{"compound": "Ba2AlNbO6", "space_group": "Fm-3m", "method": "DFT-r2SCAN", "net spin moment [μB/atom]": 0.00}
{"compound": "Hg2GeTe4", "space_group": "I-4", "system": "(001) surface", "method": "r²SCAN+rVV10", "remark": "may be polar", "E_surf [J/m²]": 0.56}
{"compound": "InPt2Hf2", "space_group": "P4_2/mnm", "system": "(101) surface", "method": "DFT-r2SCAN", "remark": "on (101), nearest to Hf and Pt", "energy of dissociatively adsorbed CH4 with adjacent fragments, using the r²SCAN functional [eV]": -0.06}
{"compound": "Mg2CaSe3", "space_group": "P-3m1", "method": "r²SCAN+rVV10", "theoretical E_g [eV]": 2.86}
{"compound": "MoScCu8Tl22Br48", "space_group": "P-1", "method": "r²SCAN+U+rVV10", "rigidity modulus [GPa]": 9, "elastic modulus (E) [GPa]": 24}
{"compound": "Pr3SbSe3", "space_group": "I4132", "method": "r²SCAN+rVV10", "calculated density [g/cm3]": 5.54, "energy above the convex hull of competing phases [meV atom⁻¹]": 93}
{"compound": "Ta6Ba3Si4O26", "space_group": "P-62m", "method": "a learned potential, on slabs that it relaxed and DFT didn't", "Wulff-averaged surface energy from slabs optimized by a machine learning interatomic potential without DFT relaxation [J/m²]": 1.34, "fractional contribution of the dominant facet family to the Wulff surface area, using MLFF-relaxed rather than DFT-relaxed slabs [%]": 62, "equilibrium morphology flatness from MLFF-optimised slabs without DFT re-optimisation": 1, "Wulff shape elongation (MLIP-relaxed slabs, no DFT relaxation)": 1.1, "Wulff shape sphericity (MLIP-relaxed slabs, no DFT relaxation)": 0.88}
{"compound": "ReVSi4", "space_group": "P2_1/m", "system": "(102) surface", "method": "DFT-r2SCAN", "WF [eV]": 4.59}
{"compound": "Ni3BeSi2", "space_group": "P-3m1", "system": "interstitial H", "method": "DFT-PBEsol", "interstitial hydrogen binding energy [eV]": -1.17, "volume change on inserting one H atom [Å³]": 3.6, "difference in total cell magnetic moment (with minus without one interstitial H atom) [Bohr magnetons]": 0.00}
{"compound": "CuPt2", "space_group": "Pnma", "system": "(102) surface", "method": "r²SCAN+rVV10", "E_surf [J/m²]": 2.06}
{"compound": "Ga3In8N11", "space_group": "P2_1", "method": "DFT-r2SCAN", "hydrogenic donor binding energy [meV]": 5.6, "donor Bohr radius [Å]": 100.3, "static relative permittivity ε_r screening a point charge": 12.8}
{"compound": "PrOsSi", "space_group": "P4/nmm", "method": "DFT-r2SCAN", "formation energy per atom [eV/atom]": -0.67}
{"compound": "Nb4SiC3", "space_group": "P63/mmc", "method": "DFT-r2SCAN", "rigidity modulus [GPa]": 136, "elastic modulus (E) [GPa]": 345}
{"compound": "AuSbO4", "space_group": "P2/m", "method": "DFT-HSE06", "theoretical minimum direct energy gap [eV]": 3.16}
{"compound": "BeSrBa2O4", "space_group": "C2/c", "method": "r²SCAN+rVV10", "calculated density [g/cm3]": 5.52, "energy above the convex hull of competing phases [meV atom⁻¹]": 27, "energy of cohesion [eV/atom]": 5.65}
{"compound": "Nb7LiO12", "space_group": "P2_1/c", "method": "DFT-r2SCAN", "net spin moment [μB/atom]": 0.00}
{"compound": "WLu6O12", "space_group": "R-3", "method": "DFT-HSE06", "theoretical E_g [eV]": 4.32}
{"compound": "Ga2PtK", "space_group": "P-3m1", "method": "r²SCAN+rVV10", "net spin moment [μB/atom]": 0.00}
{"compound": "ThBi24Pb3Te24S4", "space_group": "R3m", "method": "DFT-r2SCAN", "theoretical E_g [eV]": 0.00}
{"compound": "Bi2SnS4", "space_group": "R-3m", "method": "DFT-r2SCAN", "calculated density [g/cm3]": 5.94, "energy above the convex hull of competing phases [meV atom⁻¹]": 45, "energy of cohesion [eV/atom]": 3.21}
{"compound": "CsCl-type PtSc", "method": "DFT-PBEsol", "B_0 [GPa]": 152}
{"compound": "Sr4Zn3Al3Si17", "space_group": "R3c", "method": "DFT-r2SCAN", "cell volume per atom [Å^3/atom]": 21.1}
{"compound": "B20 NiSi", "system": "Sn in dilute solid solution", "method": "DFT-r2SCAN", "Si-site substitutional solution enthalpy of Sn [eV]": 1.57, "solution energy of Sn on the Si site at saturation [eV]": 1.57, "change in supercell volume on replacing one silicon atom with tin [Å³]": 10.4}
{"compound": "TcPb15O16", "space_group": "P4mm", "method": "r²SCAN+rVV10", "remark": "the magnetic order is undecided", "largest atom-resolved magnetic moment [Bohr magnetons]": 1.76, "saturation magnetization [T]": 0.06}